ωB97M-V//PBE0-D3(BJ) run on gas-phase reaction SnMe3Ph → SnMe3 + Ph (remark: not checked against measurements) finished: bond dissociation enthalpy at 298 K = 334.4 kJ/mol, Gibbs energy of reaction at 298 K and 1 bar = 284 kJ/mol, Gibbs energy of reaction at 500 K and 1 bar = 247 kJ/mol, Gibbs energy of reaction at 700 K and 1 bar = 211 kJ/mol
ωB97M-V//ωB97X-D3(BJ) run on gaseous AlH2, name: aluminium dihydride finished: adiabatic ionization energy = 6.96 eV
HSE06 (relaxed in HSE06) run on O at an interstitial site in amorphous In-Ga-Zn oxide (In:Ga:Zn = 5:1:3 at. ratio), at a site where it rests at charge 0 as a peroxide ion, with O bonded to Zn at 2.03 Å, In at 2.18 Å, In at 2.65 Å, and O bonded to In at 2.10 Å, In at 2.16 Å (remark: a learned potential made the glass; not checked against measurements, and a related check on crystals missed; one site in one model) finished: transition level below conduction band (0/-1) = 0.47 eV, transition level below conduction band (-1/-2) = 0.90 eV, transition level above valence band (0/-2) = 1.63 eV, transition level above valence band (0/-1) = 1.85 eV, transition level above valence band (-1/-2) = 1.42 eV
ωB97M-V//ωB97X-D3(BJ) run on gas-phase dissociation Co(tmeda)⁺ → Co⁺ + tmeda, tmeda: tetramethylethylenediamine (remark: not checked against measurements) finished: dissociation energy at 0 K = 4.05 eV
HSE06 on r2SCAN geometries run on P63mc GaN containing 2.7×10²¹ cm⁻³ of O_N substitutional defects (6.25% of N sites), periodic array of neutral dopants, at the undoped r2SCAN lattice, no spin-orbit coupling (remark: not checked against measurements; the Fermi level is uncertain) finished: Fermi level above the conduction band edge = 1.913 eV
transition-state theory on rev-vdW-DF2//r2SCAN+rVV10 run on amorphous SiO2 with 4.1 OH per nm², reaction HCOOH → O2CH* + H* (by O-H scission, opening one of the surface's Si-O bonds), 1.45 nm² cell, gas at 10 Pa (remark: this method missed its lab check on sticking probabilities; a lower path may exist; one patch of a glass that a learned potential made; the product can fall back, so it assumes a further step that takes 1 s; the slab has a lower form; with estimated vibrations) finished: log10 of the net rate per site in s⁻¹, ignoring competing reactions (150 °C) = -5.4, log10 of the net rate per site in s⁻¹, ignoring competing reactions (250 °C) = -5.3, log10 of the net rate per site in s⁻¹, ignoring competing reactions (350 °C) = -6.7, log10 of the net rate per site in s⁻¹, ignoring competing reactions (450 °C) = -7.8
harmonic transition-state theory on RPBE//rev-vdW-DF2 run on surface reaction Ta(NH)Cl2(a) → TaNCl2(a) + H(a) on the N termination of ε-TaN(10-11) (remark: the barrier may be far too high, as the path may not begin at the reactant's lowest pose) finished: log10 of the forward rate constant in s⁻¹ (200 °C) = 2.2, log10 of the forward rate constant in s⁻¹ (300 °C) = 4.1, log10 of the forward rate constant in s⁻¹ (400 °C) = 5.4, log10 of the backward rate constant in s⁻¹ (300 °C, per site at unit coverages) = -2.3
r2SCAN+rVV10 run on clean molybdenum (110) surface, reaction C4H9S* + H2O → BuSH + OH* at a full inhibitor layer of butanethiol (bound by BuSH → C4H9S* + ½ H2; 5.9 per nm²), 1.54 nm² cell finished: H-S distance at the transition state (a bond that the reaction forms) = 1.56 Å, O-H distance at the transition state (a bond that the reaction breaks) = 1.23 Å, S-Mo distance at the transition state (a bond that the reaction breaks, shortest of 4) = 2.45 Å, S-Mo distance at the transition state (a bond that the reaction breaks, longest of 4) = 3.67 Å, lower bound on the transition state's imaginary frequency = 756 cm-1, zero-point correction to the transition-state energy (relative to the separated reactants) = -0.04 eV